{"compound": "cubic LaCu3O4", "space_group": "Pm-3n", "system": "8 GPa", "method": "PBEsol+DMFT", "long-time d-shell moment in the paramagnet (maximum over sites) [Bohr magnetons]": 0.141, "largest instantaneous d-shell magnetic moment [Bohr magnetons]": 0.640, "effective mass enhancement": 1.322}
{"compound": "tetragonal CoNi4", "space_group": "I4/m", "system": "[110]–[001] shear strain: +4.5%", "method": "PBEsol+DMFT", "long-time d-shell moment in the paramagnet (maximum over sites) [Bohr magnetons]": 1.252, "largest instantaneous d-shell magnetic moment [Bohr magnetons]": 1.742, "effective mass enhancement": 2.575}
{"compound": "tetragonal MgCuZn2O4", "space_group": "I-42m", "system": "6 GPa", "method": "PBEsol+DMFT", "long-time d-shell moment in the paramagnet (maximum over sites) [Bohr magnetons]": 0.942, "largest instantaneous d-shell magnetic moment [Bohr magnetons]": 0.975}
{"compound": "tetragonal Fe3Al", "space_group": "I4/mmm", "system": "biaxially strained by -3% in the (001) plane", "method": "PBEsol+DMFT", "long-time d-shell moment in the paramagnet (maximum over sites) [Bohr magnetons]": 2.133, "largest instantaneous d-shell magnetic moment [Bohr magnetons]": 2.485}
{"compound": "orthorhombic MnFe6Al5", "space_group": "Cmmm", "system": "biaxially strained by -2% in the (001) plane", "method": "PBEsol+DMFT", "long-time d-shell moment in the paramagnet (maximum over sites) [Bohr magnetons]": 2.183, "largest instantaneous d-shell magnetic moment [Bohr magnetons]": 2.706}
{"compound": "Y2Co5P2", "space_group": "P4/mmm", "system": "+3% biaxial strain in the (001) plane, other dimensions held", "method": "PBEsol+DMFT", "long-time d-shell moment in the paramagnet (maximum over sites) [Bohr magnetons]": 0.537, "largest instantaneous d-shell magnetic moment [Bohr magnetons]": 1.493, "effective mass enhancement": 1.653}
{"compound": "Hf3ZrFe8", "space_group": "R3m", "method": "PBEsol+DMFT", "long-time d-shell moment in the paramagnet (maximum over sites) [Bohr magnetons]": 1.003, "largest instantaneous d-shell magnetic moment [Bohr magnetons]": 2.054, "effective mass enhancement": 2.223}
{"compound": "tetragonal PtNi4", "space_group": "I4/m", "system": "biaxially strained by +2.4% in the (001) plane", "method": "PBEsol+DMFT", "long-time d-shell moment in the paramagnet (maximum over sites) [Bohr magnetons]": 0.329, "largest instantaneous d-shell magnetic moment [Bohr magnetons]": 1.051, "effective mass enhancement": 2.056}
{"compound": "tetragonal Mg2Nb2Sc", "space_group": "I4/mmm", "system": "fixed Mg2Hf2Sc cell", "method": "PBEsol+DMFT", "long-time d-shell moment in the paramagnet (maximum over sites) [Bohr magnetons]": 0.235, "largest instantaneous d-shell magnetic moment [Bohr magnetons]": 1.863, "effective mass enhancement": 1.157}
{"compound": "L12 VPd3", "system": "biaxially strained by -0.5% in the (001) plane", "method": "PBEsol+DMFT", "long-time d-shell moment in the paramagnet (maximum over sites) [Bohr magnetons]": 1.686, "largest instantaneous d-shell magnetic moment [Bohr magnetons]": 2.413, "effective mass enhancement": 2.555}
{"compound": "tetragonal MgRhCo2C", "space_group": "P4/mmm", "system": "biaxially strained by +2.25% in the (001) plane", "method": "PBEsol+DMFT", "long-time d-shell moment in the paramagnet (maximum over sites) [Bohr magnetons]": 0.531, "largest instantaneous d-shell magnetic moment [Bohr magnetons]": 1.481, "effective mass enhancement": 2.261}
{"compound": "rhombohedral In2CoNiSb2", "space_group": "R3m", "method": "PBEsol+DMFT", "long-time d-shell moment in the paramagnet (maximum over sites) [Bohr magnetons]": 0.120, "largest instantaneous d-shell magnetic moment [Bohr magnetons]": 1.353, "effective mass enhancement": 1.236}